Computed values

Al2RhTa in P4/mmm / PBEsol / DOS within ~0.2 eV of E_F 0.322 states/eV per atom / Voigt–Reuss–Hill shear modulus 92.30 GPa / E_VRH 237.2 GPa / elastic stiffness coefficient c11 327.9 GPa / elastic stiffness coefficient c12 100.1 GPa / elastic stiffness coefficient c13 144.5 GPa
GdB2, (11-20) film, about 8 Å thick / r2SCAN / DOS within ~0.2 eV of E_F 0.401 states/eV per atom / spin polarisation of the electronic states near the Fermi level -11.57 % / largest atomic spin magnetic moment 7.172 Bohr magnetons
Sc2Zn2Sn in P4/mbm, (100) surface, 13.6 Å film / r²SCAN+SOC / DOS within ~0.2 eV of E_F 0.626 states/eV per atom
Se2Te6TiZr3 in P2/m, 2D form, layer number N = 1 / r²SCAN+D3(BJ) / DOS within ~0.2 eV of E_F 0.264 states/eV per atom
Au3Rh2Y3, (10-10) surface slab, roughly 12 angstroms thick, using the ordered phase's crystallographic axes / PBEsol / DOS within ~0.2 eV of E_F 0.438 states/eV per atom
RuSi2Sr in P21/m, (100)-oriented surface, thickness t = 9.0 Å / PBEsol / DOS within ~0.2 eV of E_F 0.425 states/eV per atom
RuZn3, (100) surface slab, t ≈ 7 Å, outermost Zn atoms replaced with Cd / r2SCAN / DOS within ~0.2 eV of E_F 0.365 states/eV per atom / spin polarisation of the electronic states near the Fermi level -13.48 % / largest atomic spin magnetic moment 0.960 Bohr magnetons
NiP2Y in I-4m2, (100)-oriented surface, thickness t = 9.4 Å / HSE06 / DOS within ~0.2 eV of E_F 0.332 states/eV per atom